{"compound": "MnS", "space_group": "R-3m, #166", "system": "neutral vacancy on the Mn sublattice, supercell size: 28 atoms, chemical potential limit: S-rich", "method": "PBEsol", "remark": "doubtful", "defect formation enthalpy ΔHf [eV]": -0.52}
{"compound": "α-quartz O₂Si", "system": "(0001) facet, 7.3-Å-thick slab", "method": "CHGNet 0.3.0 (machine-learned potential)", "surface energy γ [J/m²]": 2.10, "measured": "O2Si (quartz, P3121): mean surface energy 0.78 J/m² (powder)"}
{"compound": "AlGaP₂", "space_group": "P3m1, #156", "system": "(11-20) facet, 3.8-Å-thick slab", "method": "r2SCAN", "mean NN distance [Å]": 2.282, "film thickness t from the outermost nuclear positions [Å]": 2.257, "minimum distance between any two atoms [Å]": 2.277}
{"compound": "NbO₄Ti", "space_group": "Pnc2, #30", "system": "(010) facet, 7.0-Å-thick slab", "method": "PBEsol", "mean density of states in a window of roughly ±0.2 eV centred on EF [states/eV per atom]": 0.427, "maximum local spin moment [Bohr magnetons]": 0.005}
{"compound": "MgO₆Zn₅", "space_group": "C2, #5", "system": "(100) facet, 9.7-Å-thick slab", "method": "MACE-MPA-0 (machine-learned potential)", "surface energy γ [J/m²]": 0.94}
{"compound": "monoclinic AlNbO₄", "method": "r2SCAN", "theoretical energy band gap [eV]": 4.02}
{"compound": "MoSe₃TeW", "space_group": "P3m1, #156", "system": "I replacing Se (site 6 of 6), x_I = 16.7%", "method": "r2SCAN", "remark": "doubtful", "total spin moment per cell [Bohr magnetons]": 0.208, "maximum local spin moment [Bohr magnetons]": 0.125}
{"compound": "Pt₃SSe₅", "space_group": "Cm, #8", "system": "nanosheet, 2-layer-thick film", "method": "PBE+D3(BJ)", "cleavage energy Ecl [J/m²]": 0.68}
{"compound": "fluorite-type CoSi2", "space_group": "Fm-3m", "system": "(111) surface, 15.3 Å film", "method": "RPBE", "work function [eV]": 5.00, "measured": "CoSi2 (Fm-3m): work function 4.4 eV"}
{"compound": "BiSSbTe₂", "space_group": "R3m, #160", "system": "nanosheet, 2-layer-thick film", "method": "HSE06", "theoretical energy band gap [eV]": 0.58}
{"compound": "Hf2Ti3CN4", "space_group": "R3m", "system": "S substituting for N (site 1 of 4), 25% S", "method": "PBEsol", "mean density of states in a window of roughly ±0.4 eV centred on EF [states/eV per atom]": 0.386}
{"compound": "Al", "space_group": "Fm-3m", "system": "(111) surface, 9.2 Å film", "method": "rSCAN", "work function [eV]": 4.15, "measured": "work function 4.24 eV (fcc, single crystal, (111) face)"}
{"compound": "Mn₂O₆SnZr", "space_group": "R3, #146", "method": "PBEsol", "remark": "not the ground state; doubtful: it includes the strain energy of another functional's geometry", "E_mix (ref. MnZrO₃ and MnSnO₃, both R3c) [meV atom⁻¹]": 1.180}
{"compound": "beta-Ge₃N₄", "system": "(0001) facet, 4.7-Å-thick slab", "method": "LDA", "remark": "doubtful: it includes the strain energy of another functional's geometry", "surface energy γ [J/m²]": 2.35}
{"compound": "Pt3S2Se4", "space_group": "C2/m", "system": "neutral Pt vacancy (next to 1 S and 5 Se), 27-atom cell", "method": "r2SCAN+rVV10", "remark": "doubtful: the cell, or its vacuum, may be too small for this result", "mean radial shift ⟨Δr⟩ of the defect's first neighbours (negative if inward) [Å]": 0.118, "maximum change in position of a host atom [Å]": 0.549}
{"compound": "hexagonal B₂V", "system": "neutral N interstitial, supercell size: 24 atoms, chemical potential limit: B-rich", "method": "PET-OMAD-S (machine-learned potential)", "defect formation enthalpy ΔHf [eV]": 4.34}
{"compound": "AlAsGaN", "space_group": "R3m, #160", "system": "(11-20) facet, 5.3-Å-thick slab", "method": "PBEsol", "mean NN distance [Å]": 2.022, "film thickness t from the outermost nuclear positions [Å]": 4.537, "minimum distance between any two atoms [Å]": 1.834}
{"compound": "CuPt-ordered GaAlAs2", "space_group": "R3m", "system": "neutral As vacancy (next to 1 Al and 3 Ga), 64-atom cell", "method": "PBE", "mean radial shift ⟨Δr⟩ of the defect's first neighbours (negative if inward) [Å]": -0.221, "maximum change in position of a host atom [Å]": 0.255}
{"compound": "Ge4S2TeSe", "space_group": "Pc", "method": "rev-vdW-DF2", "cell volume per atom [Å³ per atom]": 23.6}
{"compound": "CoRuSi₃WZr₃", "space_group": "Pm, #6", "method": "PBE", "average distance between Ru and its 12 nearest neighbours [Å]": 2.824, "average distance between Co and its 12 nearest neighbours [Å]": 2.804}
{"compound": "Ge₂MnTe₄", "space_group": "R3m, #160", "system": "nanosheet, 1L", "method": "LDA", "net spin moment [Bohr magnetons per atom]": 0.42}
{"compound": "C₂Hf₂N₃NbTi₂", "space_group": "Imm2, #44", "method": "r2SCAN", "formation enthalpy [eV/atom]": -1.50}
{"compound": "Rb4HCl3", "space_group": "P4/mmm", "method": "PBE+D3", "theoretical direct band gap [eV]": 3.599}
{"compound": "Al₉Nb₃Ti₄", "space_group": "P4/mmm, #123", "system": "neutral Ti-on-Al antisite defect (next to 8 Al and 4 Ti), 32-atom cell, chemical potentials of the pure elements", "method": "PET-OMAD-S (machine-learned potential)", "defect formation enthalpy ΔHf [eV]": -0.64}